Calculated properties

Task: estimate the r2SCAN meta-GGA result for Au2CuIn2Sn in R3m.
Answer: density of states within about 0.4 eV of the Fermi level 0.344 states/eV per atom

Q: What does BEEF-vdW give for Ti8FeCo3In4 in P1?
A: The density of states within about 0.4 eV of the Fermi level is 0.910 states/eV per atom.

Task: estimate the MGGAC result for a niobium atom occupying a zirconium lattice site (Nb_Zr) in rhombohedral Zr2V3W in R-3m (25% Nb-doped).
Answer: density of states within about 0.4 eV of the Fermi level 1.337 states/eV per atom

Task: estimate the r2SCAN+SOC result for an antimony atom occupying a phosphorus lattice site (SbP) in hexagonal Ga2AlN2P in P6_3mc (1 in every 6 substituted).
Answer: density of states within about 0.4 eV of the Fermi level 0.064 states/eV per atom

Task: estimate the r2SCAN meta-GGA result for monoclinic LaScNi2Sn2 in C2/m.
Answer: density of states within about 0.4 eV of the Fermi level 0.521 states/eV per atom

Task: estimate the DFT (PBEsol) result for neutral molybdenum on the nickel site (MoNi) (next to 12 Ni) in cubic MoNi7 in Fm-3m (calculated in a cell of 32 atoms).
Answer: density of states within about 0.4 eV of the Fermi level 1.274 states/eV per atom, spin polarisation near the Fermi level -7.22 % and largest spin moment on one atom 0.357 μB

Task: estimate the HSE06 hybrid DFT result for orthorhombic CaSr3Ni in Fmm2.
Answer: density of states within about 0.4 eV of the Fermi level 0.599 states/eV per atom

Q: What does r2SCAN meta-GGA give for neutral iron on the platinum site (FePt) in tetragonal Fe2CoPt in I-4m2 (calculated in a cell of 36 atoms)?
A: The density of states within about 0.4 eV of the Fermi level is 0.673 states/eV per atom, the spin polarisation near the Fermi level is -62.13 % and the largest spin moment on one atom is 3.179 μB.

Q: What does DFT (PBEsol) give for triclinic LaAu3Ge in P1?
A: The density of states within about 0.4 eV of the Fermi level is 0.443 states/eV per atom.

Task: estimate the DFT-LDA result for NbWIrO9 in P3.
Answer: density of states within about 0.4 eV of the Fermi level 0.375 states/eV per atom

Q: What does HSE06 hybrid DFT give for trigonal AuSnSb in P3m1?
A: The density of states within about 0.4 eV of the Fermi level is 0.461 states/eV per atom.

Q: What does WC give for a titanium atom occupying a vanadium lattice site (Ti_V) (13-fold site) in a sheet of V3S2 (6.67% Ti-doped)?
A: The density of states within about 0.4 eV of the Fermi level is 0.737 states/eV per atom.

Q: What does r2SCAN meta-GGA give for a nitrogen atom occupying an oxygen lattice site (NO) (next to 2 Ta) in tetragonal Sr2TaNb4O9 in P4/mmm (1 in every 18 substituted)?
A: The density of states within about 0.4 eV of the Fermi level is 0.164 states/eV per atom.

Q: What does vdW-DF2 give for a neutral carbon monovacancy (VC) in tetragonal YPt2B2C in I4/mmm (calculated in a cell of 30 atoms)?
A: The density of states within about 0.4 eV of the Fermi level is 0.361 states/eV per atom.

Q: What does r2SCAN meta-GGA give for a neutral gold self-interstitial (Au_i) in tetragonal MgAu5Bi in P4/mmm (calculated in a cell of 28 atoms)?
A: The density of states within about 0.4 eV of the Fermi level is 0.322 states/eV per atom.

Q: What does r2SCAN+D3(BJ)-ATM+SOC give for an yttrium atom occupying a niobium lattice site (YNb) in Nb2AlC MAX phase (1 in every 16 substituted)?
A: The density of states within about 0.4 eV of the Fermi level is 0.343 states/eV per atom.

Task: estimate the AM05 result for Cd substituting for Mn in MnNi3 in P63/mmc (1 in 6).
Answer: density of states within about 0.4 eV of the Fermi level 1.291 states/eV per atom, spin polarisation near the Fermi level -9.18 %, net spin moment of the cell 26.18 μB and largest spin moment on one atom 3.252 μB

Task: estimate the HISS result for trigonal Mg3ScZn8 in P3m1.
Answer: density of states within about 0.4 eV of the Fermi level 0.268 states/eV per atom

Task: estimate the r2SCAN meta-GGA result for a neutral hafnium monovacancy (VHf) in tetragonal ordered Hf0.4Zr0.6N in I4/mmm (calculated in a cell of 50 atoms).
Answer: density of states within about 0.4 eV of the Fermi level 0.259 states/eV per atom

Q: What does HSE06 hybrid DFT give for a neutral nitrogen interstitial (N_i) in orthorhombic La5Ru2Zn in Fmmm (calculated in a cell of 32 atoms)?
A: The density of states within about 0.4 eV of the Fermi level is 0.678 states/eV per atom.

Task: estimate the r2SCAN+SOC result for triclinic ordered Pt2Ge0.2Si0.8 in P-1.
Answer: density of states within about 0.4 eV of the Fermi level 0.243 states/eV per atom

Task: estimate the DFT (PBEsol) result for neutral platinum on the ruthenium site (PtRu) in tetragonal RuRhPt6 in P4/mmm (calculated in a cell of 32 atoms).
Answer: density of states within about 0.4 eV of the Fermi level 1.479 states/eV per atom

Q: What does DFT (PBEsol) give for orthorhombic Ba4TiCoO8 in Cmmm (remark: doubtful: the average over energy may be far from the value at the Fermi level itself, and can even change the other way)?
A: The density of states within about 0.4 eV of the Fermi level is 0.319 states/eV per atom.

Task: estimate the DFT (PBEsol) result for Co substituting for Pd (site 1 of 4) in MnPd9Ag2 in P4/mmm (1 in 18).
Answer: density of states within about 0.4 eV of the Fermi level 0.966 states/eV per atom, spin polarisation near the Fermi level -3.92 %, net spin moment of the cell 11.98 μB and largest spin moment on one atom 3.776 μB